1. InAl3As4 [P-43m], Nb on Al's site, an ordered alloy: hybrid DFT (HSE06) Nb–As nearest-neighbour bond length for charge -1 2.57 Å, niobium displacement from the lattice site in the -1 charge state 0.02 Å